We ran rev-vdW-DF2//r²SCAN+rVV10 on the reaction ZrCl* + 3 F* → Zr vacancy + ZrF3Cl(g) at a top Zr atom (originally bonded to 6 F) on β-phase ZrF4(100) (surface unit cell of 1.54 nm²) (remark: not checked against measurements) and found that its desorption energy of the etch product is 2.52 eV.

We ran transition-state theory on ωB97M-V//r²SCAN+rVV10 on the reaction O-H* + MoO2Cl2 → O-MoO2Cl* + HCl at a full inhibitor layer of (dimethylamino)trimethylsilane (bound by SiMe3(NMe2) + H* → SiC3H9* + C2H7N; 3.0 per nm²), less one molecule per cell, on hydroxylated monoclinic ZrO2(-111), with 4.5 bridging OH per nm² (1.33 nm² cell, gas at 10 Pa) (remark: not checked against measurements; from a constrained structure, not a true saddle; the products lie above the transition state; with estimated vibrations) and found that its log10 of the net rate per site in s⁻¹, ignoring competing reactions (250 °C) is 4.2, its log10 of the net rate per site in s⁻¹, ignoring competing reactions (400 °C) is 4.2 and its log10 of the net rate per site in s⁻¹, ignoring competing reactions (550 °C) is 4.1.

When the reaction MeSH → SMe* + H* (by S-H scission; MeSH = methanethiol) on a-Al2O3 (7.2 OH/nm²) (1.11 nm² surface unit cell) is calculated with r²SCAN+rVV10 (remark: one patch of a glass that a learned potential made; the slab has a lower form), the H-O distance at the transition state (a bond that the reaction forms) is 1.16 Å, the S-Al distance at the transition state (a bond that the reaction forms) is 2.39 Å, the S-H distance at the transition state (a bond that the reaction breaks) is 1.72 Å and the lower bound on the transition state's imaginary frequency is 369 cm-1.

When the Sigma 57 (871)[-111] symmetrical tilt GB in molybdenum with the bcc structure is calculated with RPBE (remark: the same calculation in r2SCAN missed its lab check), the grain boundary energy is 1.418 J/m².

We ran ωB97M-V//ωB97X-D3(BJ) on gaseous AuCl(PMe3) (name: chloro(trimethylphosphine)gold) and found that its Cl 3p share of the orbital emptied by vertical ionization is 80 %, its Au 5d share of the orbital emptied by vertical ionization is 17 % and its root-mean-square radius of the orbital emptied by vertical ionization is 1.6 Å.

When the gas-phase reaction ZrEt4 + NH3 → ZrEt3(NH2) + C2H6 is calculated with CCSD(T)//PBE0-D3(BJ) (remark: not checked against measurements; the barrier from the reactants' complex may be much higher), the activation enthalpy at 298 K (one step, from separated reactants) is 14.4 kJ/mol.

We ran RPBE//rev-vdW-DF2 on the reaction Ir(MeCp)(cod)* → Ir(MeCp)* + cod* on Ir(211) (cod: 1,5-cyclooctadiene) (remark: this method puts whole depositions too far uphill) and found that its reaction energy (each species adsorbed separately) is -2.03 eV.

We ran RPBE//r²SCAN+rVV10 on the reaction Ru(cymene)(chd) → Ru(chd)* + cymene* (Ru(cymene)(chd) = (1,3-cyclohexadiene)(p-cymene)ruthenium) on pristine C54-TiSi2(001) (1.57 nm² surface unit cell) (remark: r2SCAN+rVV10 missed its lab check on barriers; a higher saddle may lie on the way; a lower path may exist; its electronic state is in doubt; other bonds change too; the adsorbed molecule has a nearly broken bond; the saddle covers only part of the step; the saddle may be that of another motion; the slab has a lower form) and found that its activation barrier (from the adsorbed state) is 0.63 eV.

When one nitrogen atom introduced into the amorphous Ti37Al27C36 structure (in one cell, at the highest saddle of the easiest endless path, with nearby atoms Al 1.81, Al 1.85, Al 1.93, Ti 2.41 Å away, without zero-point energy) is calculated with PBEsol on rescaled r²SCAN geometries (remark: not checked against measurements; for H in metallic glasses such barriers are mostly above the measured ones; a learned potential made the glass), the activation energy of permeation (per atom, from N2 gas) is -0.59 eV and the activation energy of diffusion is 1.12 eV.

When the gas-phase dissociative electron attachment e⁻ + GeEtCl2 → GeEtCl⁻ + Cl is calculated with CCSD(T)//ωB97X-D3(BJ) (remark: not checked against measurements), the thermochemical threshold energy at 0 K is 1.56 eV.

We ran DFT-r2SCAN on N at an interstitial site in ordered Hf0.5Zr0.5O2 (space group #2) (ordered alloy) and found that its distance from the N atom to its nearest neighbour, O (charge +3) is 1.27 Å.

We ran ωB97M-V//ωB97X-D3(BJ) on the gas-phase dissociation Mo(CO)(PMe3)⁺ → Mo(PMe3) + CO⁺ (remark: not checked against measurements; a ground state's spin is unsure) and found that its dissociation energy at 0 K is 10.33 eV.

When the gas-phase dissociative ionization e⁻ + CoCp(C2H4) → Co(C2H4) + Cp⁺ + 2 e⁻ is calculated with ωB97M-V//ωB97X-D3(BJ) (remark: not checked against measurements; a ground state's spin is unsure; spin-contaminated), the thermochemical threshold energy at 0 K is 12.28 eV.

We ran HSE06 ΔSCF on r²SCAN geometries on amorphous In-Zn-O with In:Zn = 1:1 (non-defective) (remark: such values missed their lab check; a learned potential made the glass) and found that its change in the mean binding-energy difference O 1s less In 3d (relative to crystalline In2O3, mean over 4 quenched samples) is -0.09 eV, its change in the mean binding-energy difference O 1s less In 3d (relative to crystalline In2O3, lowest of 4 quenched samples) is -0.16 eV, its change in the mean binding-energy difference O 1s less In 3d (relative to crystalline In2O3, highest of 4 quenched samples) is -0.01 eV, its scatter (1σ) of the change in the mean binding-energy difference O 1s less In 3d (over 4 quenched samples) is 0.08 eV, its change in the mean binding-energy difference O 1s less Zn 2p (relative to crystalline ZnO, mean over 4 quenched samples) is -0.49 eV and its change in the mean binding-energy difference O 1s less Zn 2p (relative to crystalline ZnO, lowest of 4 quenched samples) is -0.55 eV.

We ran B2GP-PLYP-D3(BJ)//ωB97X-D3(BJ) on the electron-induced heterolytic cleavage S(O)H → SH⁺ + O⁻ in the gas phase (remark: not checked against measurements) and found that its thermochemical threshold energy at 0 K is 13.00 eV.

We ran ωB97M-V/C-PCM//B3LYP-D4 with no outer waters on the aqueous equilibrium [Al(H2O)6]³⁺ + NO2⁻ ⇌ [Al(NO2)(H2O)5]²⁺ + H2O (ligand, in any protonation state: nitrite) (remark: the same calculation in ωB97M-V/SMD missed its lab check) and found that its log10 of the binding constant at 25 °C is 12.4.